formula & case & method & remark & result \\
\hline
a-GaZnO (Ga:Zn = 1:5) & Zn atom (neighbours O at 1.90, 2.01, 2.02 and 2.13 Å; nearest metal Zn at 2.85 Å; 3.02 Å from the defect) at an O vacancy (charge +1; the missing O was bonded to 2 Ga and 1 Zn; nearest metals Ga at 1.6 Å, Zn at 2.0 Å, Ga at 2.9 Å, Zn at 3.0 Å and Ga at 3.4 Å) & DFT-r2SCAN & not checked against measurements; a learned potential made the glass; the isotropic part lacks core polarization; this form is never the stable one in HSE06 & ⁶⁷Zn isotropic hyperfine parameter A_iso -8.7 MHz; principal ⁶⁷Zn HFCC (smallest in magnitude) -7.7 MHz; ⁶⁷Zn hyperfine principal value (intermediate in magnitude) -9.0 MHz; ⁶⁷Zn hyperfine coupling Azz (largest-magnitude principal value) -9.4 MHz \\
silicon & substitutional Mg dopant, charge 0, spin 1, about C3v symmetry, nucleus: Si with 3 Si at 2.33 Å and 1 Mg at 2.49 Å, 4.18 Å from the atom with the most spin & r2SCAN on HSE06 geometries & - & atomic spin population (Voronoi partitioning) 0.010 electrons \\
isolated neutral Rb–Xe atom pair & ΔE = E_pair − ΣE_atom, lowest electronic state identified & scalar-relativistic PBE0 & not checked against measurements & potential energy of interaction with the atoms 0.3 Å apart 11556.9 eV; potential energy of interaction with the atoms 0.35 Å apart 7904.5 eV; potential energy of interaction with the atoms 0.4 Å apart 5435.7 eV; potential energy of interaction with the atoms 0.45 Å apart 3870.8 eV; potential energy of interaction with the atoms 0.5 Å apart 2862.2 eV; potential energy of interaction with the atoms 0.6 Å apart 1674.2 eV \\
TaN(100) (cubic, clean, distorted) & surface Ta atom (bonded to 5 N, and to I of the adsorbate; 0.6 Å below the adsorbate-free surface's top heavy atom; one of 2 alike) beside reacted SiH2I2 (split into H2ISi (on Ta) and I (on Ta)), areal coverage of 0.65 per square nanometer & r2SCAN+rVV10 & the thin slab distorts; the surface is metastable, as it has a lower form; other products may be lower & shortest Ta-N bond distance 2.20 angstrom; max. Ta-N bond distance 2.34 angstrom; bond length between surface Ta and adsorbate I 2.82 angstrom \\
single substitutional Cl impurity in the surface plane of Mo(100) & Cl moves off-site on relaxation & RPBE on rescaled rev-vdW-DF2 geometries & the same calculation in rev-vdW-DF2 missed its lab check on pure metals; run without spin, though it may be magnetic; metastable, as the impurity lies lower away from the site & substitution energy ΔE_sub (Cl source: HCl gas minus 0.5 H2, Mo sink: solid Mo) -0.60 eV; E_segr from a like site at 4.6 Å depth to this site (negative if exothermic) -5.29 eV \\
Li/Sc co-substituted wurtzite ZnO with cation-site fractions of 16.7% Li and 16.7% Sc & zero stress, single Zn32Li8Sc8O48 SQS, monodomain state & DFT-HSE06 & the same calculation in r2SCAN+rVV10 missed its lab check & d33 47.2 pm/V; d31 -16.6 pm/V; d15 -7.3 pm/V; piezoelectric strain coefficient d33,f of a laterally clamped film, along c 21.19 pm/V \\
N solutes at the asymmetric Σ75 52.2° (3 -4 0)/(2 -11 10) interface in fcc Ir & lowest configuration found in the search, areal density 3.61 solute atoms/nm² & PBEsol + Landauer transport & the same calculation in r2SCAN missed its lab check on pure metals' clean boundaries; the solute changed the boundary's structure & segregation-induced change in GB specific resistance 0.129 fΩ m²; AR 0.702 fΩ m²; 1 − T̄ for electrons incident from the (3 -4 0) grain (T̄ = mean transmission probability) 59.2 %; 1 − T̄ for electrons incident from the (2 -11 10) grain (T̄ = mean transmission probability) 58.6 %; Landauer conductance per unit area 0.8398 ×10¹⁵ S/m² \\
Σ3(33-2)/(-1 -1 14)[1-10] asymmetric tilt boundary of body-centered cubic tantalum & - & RPBE & the same calculation in r2SCAN missed its lab check & grain-boundary energy, γGB 0.748 J/m² \\